compound & space group & case & functional & result & lab value \\
\hline
lithium gold antimonide Li$_{2}$AuSb & F$\bar{4}$3m, No. 216 & - & SCAN & near-Fermi-level density of states (DOS, window half-width ≈ 0.2 eV) 0.083 states/eV per atom & - \\
TiW & Cmmm & +1.2% uniaxial strain along [001] & PBE & near-Fermi-level density of states (DOS, window half-width ≈ 0.2 eV) 1.427 states/eV per atom; ⟨v$_{F}$⟩ 3.921 10⁵ m/s; E$_{strain}$ 1.195 meV atom⁻¹; σ (uniaxial, tension positive) 2.218 GPa & - \\
intermetallic MnFe$_{2}$ & P$\bar{3}$m1, No. 164 & +0.75% equibiaxial strain in (0001) & WC & near-Fermi-level density of states (DOS, window half-width ≈ 0.2 eV) 1.276 states/eV per atom; ⟨v$_{F}$⟩ 2.704 10⁵ m/s; spin polarisation in the vicinity of the Fermi level 51.26 %; maximum spin magnetic moment on a single atom 2.094 μ_B & - \\
CoNi$_{3}$Ge$_{2}$Si$_{2}$ & Pm, No. 6 & - & r2SCAN & near-Fermi-level density of states (DOS, window half-width ≈ 0.2 eV) 0.269 states/eV per atom & - \\
Mg$_{2}$Sn$_{2}$STe$_{3}$ & Pmmm, No. 47 & - & PBEsol & near-Fermi-level density of states (DOS, window half-width ≈ 0.2 eV) 0.103 states/eV per atom & - \\
CoFe & Amm2 & - & PBEsol & near-Fermi-level density of states (DOS, window half-width ≈ 0.2 eV) 0.876 states/eV per atom; spin polarisation in the vicinity of the Fermi level -62.72 %; maximum spin magnetic moment on a single atom 2.694 μ_B & CoFe (Pm-3m): ordered moment = 2.9 μB (for Fe, ordered alloy, neutron diffraction and magnetometer) \\
ScVS2Se2 & P3m1 & - & LDA & near-Fermi-level density of states (DOS, window half-width ≈ 0.2 eV) 0.528 states/eV per atom; spin polarisation in the vicinity of the Fermi level -14.56 %; maximum spin magnetic moment on a single atom 0.724 μ_B & - \\
WC-type tantalum nitride & - & - & LDA & near-Fermi-level density of states (DOS, window half-width ≈ 0.2 eV) 0.039 states/eV per atom & - \\
iron gallium aluminum boride Fe$_{4}$GaAlB$_{4}$ & Cmmm, No. 65 & spin polarization neglected & PBE & near-Fermi-level density of states (DOS, window half-width ≈ 0.2 eV) 0.755 states/eV per atom; relative energy vs. the run started from ferromagnetic order 91.23 meV per Fe atom & - \\
hafnium zirconium titanium nitride HfZr$_{3}$TiN$_{5}$ & Cm, No. 8 & - & PBE & near-Fermi-level density of states (DOS, window half-width ≈ 0.2 eV) 0.359 states/eV per atom & - \\
Ta2N & P63/mmc & - & rVV10 & near-Fermi-level density of states (DOS, window half-width ≈ 0.2 eV) 0.506 states/eV per atom & - \\
strontium titanium niobium oxide Sr$_{2}$TiNbO$_{6}$ & P4/mmm, No. 123 & - & rVV10 & near-Fermi-level density of states (DOS, window half-width ≈ 0.2 eV) 0.205 states/eV per atom & - \\
titanium vanadium silicide TiVSi$_{4}$ & F222, No. 22 & -2% equibiaxial strain in (100) & r2SCAN & near-Fermi-level density of states (DOS, window half-width ≈ 0.2 eV) 0.278 states/eV per atom; E$_{strain}$ 14.81 meV atom⁻¹; mean biaxial stress (tension positive) -9.304 GPa & - \\
Sr$_{2}$SbTaO$_{6}$ & P4/mmm, No. 123 & - & PBEsol & near-Fermi-level density of states (DOS, window half-width ≈ 0.2 eV) 0.109 states/eV per atom & - \\
Ag$_{6}$NAs & P$\bar{6}$m2, No. 187 & - & PBEsol & near-Fermi-level density of states (DOS, window half-width ≈ 0.2 eV) 0.406 states/eV per atom & - \\
Pd3Co2NiSi3 & Pm & - & LDA & near-Fermi-level density of states (DOS, window half-width ≈ 0.2 eV) 0.702 states/eV per atom & - \\